DFT results

Within r2SCAN meta-GGA, AlGaP2 in Cm, monoclinic (remark: doubtful) is found to have an electron effective mass of 0.27 mₑ.
Within DFT (PBE), a two-dimensional crystal of PbZnO2 in P4mm, tetragonal (layer number N = 1) is found to have an electron effective mass of 0.44 mₑ.
Within DFT-LDA, a two-dimensional crystal of WS2 (tungsten disulfide) in P6_3/mmc, hexagonal (3 layers thick) is found to have an electron effective mass of 0.55 mₑ.
Ta2Fe2BiSb in P-4m2 was studied in rSCAN, where its electron effective mass equals 0.38 mₑ.
Within DFT-LDA, Hf2GeSi3N8 in Cm, monoclinic is found to have an electron effective mass of 0.38 mₑ.
Within DFT (PBEsol), InAl4BN6 in Cm is found to have an electron effective mass of 0.33 mₑ.
Within r2SCAN+rVV10, a two-dimensional crystal of SnGeSeTe in Pm, monoclinic (2 layers thick) (remark: doubtful) is found to have an electron effective mass of 1.40 mₑ.
Within DFT (PBEsol), a sheet of WSSe in P-3m1 (2 layers) is found to have an electron effective mass of 0.55 mₑ.
Within r2SCAN meta-GGA, Y2ScAlN4 in Cm, monoclinic is found to have an electron effective mass of 0.39 mₑ.
Within r2SCAN meta-GGA, Al3Ga2P3As2 in Cm, monoclinic (remark: doubtful) is found to have an electron effective mass of 0.36 mₑ.
Sn3S2Se4 in Cm, monoclinic was studied in PBE+D3(BJ) (remark: doubtful), where its electron effective mass equals 0.30 mₑ.
Within revTPSS, Sr4Ca4SnGe3 in Pm, monoclinic is found to have an electron effective mass of 0.21 mₑ.
Within DFT (PBEsol), MgCdSn2O6 in R3, rhombohedral is found to have an electron effective mass of 0.22 mₑ.
Within r2SCAN+rVV10, CaPbTi2O5S in Amm2 (remark: doubtful) is found to have an electron effective mass of 0.97 mₑ.
A two-dimensional crystal of Sn3ZnO4 in Pmm2, orthorhombic (layer number N = 1) was studied in r2SCAN+D3(BJ) (remark: doubtful), where its electron effective mass equals 0.90 mₑ.
Within PBE+D3(BJ), Zn2PI in R3m, rhombohedral is found to have an electron effective mass of 0.16 mₑ.
Within PBEsol+D3(BJ), Mg2Zn2SnSiO8 in Imm2 is found to have an electron effective mass of 0.28 mₑ.
Within PBE+D3(BJ), a two-dimensional crystal of tetradymite-type Bi2Te2Se (3 layers thick) is found to have an electron effective mass of 0.08 mₑ.
Within r2SCAN meta-GGA, InGaAl10As12 in Amm2, orthorhombic (remark: doubtful) is found to have an electron effective mass of 0.33 mₑ.
Within DFT (PBEsol), Ba5Ta2Nb2O15 in P-3m1 is found to have an electron effective mass of 0.83 mₑ.
A sheet of r-BN in R3m (2 layers) was studied in DFT-LDA, where its electron effective mass equals 0.50 mₑ.
Within DFT-LDA, a two-dimensional crystal of BiSbSeTe2 in Pm, monoclinic (layer number N = 1) is found to have an electron effective mass of 0.10 mₑ.
Within PBE+D3, Sn2ZnO3 in P2_1/m, monoclinic is found to have an electron effective mass of 0.34 mₑ.
A two-dimensional crystal of Nb2SeS3Br4 in Cm, monoclinic (2 layers thick) was studied in r2SCAN+D3(BJ), where its electron effective mass equals 0.96 mₑ.
ScBiSb2Te6 in Pm, monoclinic was studied in PBE+D3(BJ) (remark: doubtful), where its electron effective mass equals 0.26 mₑ.
A sheet of In4TeSSe2 in Cm (1 layer) was studied in PBE+D3(BJ), where its electron effective mass equals 0.20 mₑ.
Mg3Cd3SeTe5 in Cm, monoclinic was studied in DFT (PBEsol), where its electron effective mass equals 0.13 mₑ.
Within r2SCAN meta-GGA, HfPtSSe3 in Cm, monoclinic is found to have an electron effective mass of 0.47 mₑ.
Within DFT (PBE), Al5InAs5P in Cm (remark: doubtful) is found to have an electron effective mass of 0.32 mₑ.
YInSc4Al4N10 in P-1, triclinic was studied in DFT (PBE), where its electron effective mass equals 0.44 mₑ.
Cu3In2AlO6 in C2/m, monoclinic was studied in DFT (PBE), where its electron effective mass equals 0.51 mₑ.
Within DFT (PBE), Ga2AlP2As in P3m1, trigonal is found to have an electron effective mass of 0.10 mₑ.